First-principles data

With PBEsol+U, we obtain for Zn3CdO8 (R-3) (remark: doubtful: it includes the strain energy of another functional's geometry) a ΔE_mix vs. Pa-3 ZnO2 and Pa-3 CdO2 of 20.61 meV/atom.